1. BaPd2P4 [I4/mmm], r2SCAN structure: r²SCAN + SOC ⟨v<sub>F</sub>⟩ 5.29 ×10⁵ m/s
2. clean Ir(111) surface, etch step XeF2(g) → F (on 1 Ir) + XeF (on 1 Ir) (XeF2 breaking its Xe-F bond), cell area 1.02 nm²: r²SCAN+rVV10 zero-point energy correction to the reaction energy, from separated reactants to product 0.00 eV
3. α-Al2O3 [R-3c], interstitial Mn: HSE (remark: a lower state may be missing; this method missed its lab check on levels) photoluminescence linewidth at 300 K for recombination of a conduction-band electron with the defect in charge state +4 0.77 eV
4. Hf<sub>0.5</sub>Zr<sub>0.5</sub>O<sub>2</sub>:Mg (Pca2₁, 3.12% cation-site substitution, 1.56% of O sites vacant for charge balance), (111) film, +2% biaxial strain, one Zr<sub>16</sub>Hf<sub>15</sub>MgO<sub>63</sub> SQS: r²SCAN+rVV10 (remark: not checked against measurements) mean static dielectric constant at fixed strain 25.6, ε<sub>⊥</sub> (static, normal to the film plane, fixed strain) 24.4, ε<sub>∞</sub> (mean) 4.82, long-axis (a) static dielectric constant, strain-clamped 21.0, static relative permittivity ε<sub>r</sub> along the b axis at constant strain 27.5, low-frequency dielectric constant along [001], the polar axis, at constant strain 28.2
5. in-plane C_S + V_S pair in a suspended 2H-MoS<sub>2</sub> monolayer: r²SCAN+rVV10 (remark: a lower bound, as the guest's own compounds aren't counted; not checked against measurements) neutral formation energy, Mo-rich, with C from graphite 4.11 eV, neutral formation energy, S-rich, with C from graphite 6.89 eV
6. two-atom system of uncharged Rb and Re in free space, most stable electronic state found, E = 0 for the dissociated atoms: scalar-relativistic Hartree-Fock (remark: not checked against measurements) interatomic potential energy U(r) at r = 0.35 Å 9425.6 eV, interatomic potential energy U(r) at r = 0.4 Å 6475.0 eV, interatomic potential energy U(r) at r = 0.45 Å 4569.6 eV, interatomic potential energy U(r) at r = 0.5 Å 3254.6 eV, interatomic potential energy U(r) at r = 0.6 Å 1708.5 eV, interatomic potential energy U(r) at r = 0.7 Å 973.7 eV
7. second transition state in the aqueous oxidation of the Ge-H bond of Ge(GeH3)F2-H (a cluster model of germanium) by HO2⁻, 3 further explicit waters, etchant at 1 mol/L, multistep oxidation; at this point: H-O forms, Ge-H breaks, O-O breaks and H transfer: B3LYP-D4/C-PCM Ge–H distance to the leaving group 1.672 angstrom, magnitude of the unstable-mode frequency 846 cm^-1
8. gas-phase reaction InEt3 + NH3 → InEt2(NH2) + C2H6: transition-state theory on r²SCAN-D4//PBE0-D3(BJ) (remark: not checked against measurements; the barrier from the reactants' complex may be much higher) log10 of the effective first-order rate constant in s⁻¹ for 100 Pa of coreactant at 200 °C -2.9, log10 of the effective first-order rate constant in s⁻¹ for 100 Pa of coreactant at 300 °C -1.9, log10 of the effective first-order rate constant in s⁻¹ for 100 Pa of coreactant at 400 °C -1.3
9. SiCl<sub>4</sub> over hydroxylated h-La<sub>2</sub>O<sub>3</sub>(0001) (hexagonal, 10.0 OH per nm²), coverage 0.83 per nm², reacted: split into SiCl3 (on O) and Cl (on La), 1 Si-Cl bond opened: ωB97M-V//r²SCAN+rVV10 (remark: not checked against measurements; one of several forms of this termination; the surface is metastable, as it has a lower form; other products may be lower) reactive adsorption energy relative to the gas-phase molecule (negative = exothermic) -3.27 eV
10. bare Cu(111) surface, ordered monolayer of the thiol C2H6S (R-SH → RS* + ½ H2, R = ethyl), packing density 3.64 molecules/nm², 1 per supercell: BEEF-vdW on rev-vdW-DF2 geometries (remark: not checked against measurements; without the metal adatoms that real thiolates bind) monolayer formation energy per molecule from the uncoated substrate and the vapor (negative values favorable) -0.79 eV
11. Rb<sub>4</sub>Au<sub>7</sub>Sn<sub>2</sub> [R-3m], crystal structure from r2SCAN: r²SCAN + Boltzmann transport with a constant relaxation time (remark: this method missed its lab check on Hall coefficients for a constant mean free path) low-field ordinary Hall constant at 295 K for a field applied along the a direction (positive if hole-like) -3.81 ×10⁻¹⁰ m³/C, ordinary weak-field Hall coefficient at 295 K with the field along the c axis (negative for electron-like carriers) -27.0 ×10⁻¹⁰ m³/C, ordinary Hall effect (OHE) coefficient averaged over orientations at 295 K (weak field, negative for electrons) -11.5 ×10⁻¹⁰ m³/C
12. 2×1-reconstructed clean Si(001), reaction SiH2Cl2(g) → SiHCl2* + H* (dissociative adsorption; SiHCl2 goes to the P atom and H to the Si atom) at the two atoms of one dimer (bare Si and bare P), surface supercell of 2.36 nm²: transition-state theory on HSE06-D3(BJ)//r²SCAN+rVV10 (remark: r2SCAN+rVV10 missed its lab check on barriers; a lower path may exist; its electronic state is in doubt) log10 of the reaction rate per free site in s⁻¹ from the gas at 1 Torr and 400 °C 0.8, log10 of the reaction rate per free site in s⁻¹ from the gas at 1 Torr and 600 °C 1.0, log10 of the reaction rate per free site in s⁻¹ from the gas at 1 Torr and 800 °C 1.1, log10 of the reaction rate per free site in s⁻¹ from the gas at 1 Torr and 1000 °C 1.2, log10 k (s⁻¹) for barrier crossing from the adsorbed state, 400 °C 6.9, log10 k (s⁻¹) for barrier crossing from the adsorbed state, 600 °C 7.9
13. reaction C2* → 2 C* on Mo/N-terminated β-Mo2N(001): rev-vdW-DF2 (remark: not checked against measurements) reaction energy with each species adsorbed separately -1.55 eV
14. amorphous Si4O5N2, one Cl2 molecule, at one cell's lowest site, centred 3.03 Å from the nearest atom of the undisturbed glass, closest contact Cl to O 2.96 Å: rev-vdW-DF2 on r²SCAN+rVV10 geometries (remark: not checked against measurements; a learned potential made the glass; for the intact gas, which may also react with the glass) incorporation energy E<sub>inc</sub> (free-gas reference, negative means bound) -0.44 eV
15. tungsten (110) surface with an ordered (2×1) oxygen adlayer in three-fold hollows at half-monolayer coverage, reaction Hf(NEtMe)4 → C12H31HfN4* + H* (by C-H scission, on the surface's metal atoms; Hf(NEtMe)4 = tetrakis(ethylmethylamido)hafnium), 1.13 nm² slab cell, gas phase at 10 Pa: transition-state theory on optB88-vdW//r²SCAN+rVV10 (remark: r2SCAN+rVV10 missed its lab check on sticking probabilities; crowded by its periodic images; with estimated vibrations) E<sub>a</sub>(from adsorbed state, 250 °C) in the Arrhenius rate law 0.34 eV, log10(k/s⁻¹) from the adsorbed state at 250 °C 9.5, log k<sub>b</sub> (base 10, backward reaction, s⁻¹) at 250 °C 4.5, log10 γ (γ = reaction probability per collision) at 250 °C 0.0
16. InGaZnO<sub>4</sub> in the amorphous state, In atom (bonded to 6 O; to 5 O without the defect; 3.39 Å from the defect) at interstitial H (charge +1; as a hydroxyl; nearest metals Ga at 2.4 Å, Zn at 2.5 Å, Zn at 2.7 Å, Zn at 2.8 Å and Ga at 2.9 Å): r²SCAN (remark: such values missed their lab check, which had only other elements; a learned potential made the glass; includes a lasting rearrangement of the glass) ¹¹⁵In quadrupolar coupling constant C_Q 257 MHz, electric field gradient asymmetry parameter 0.33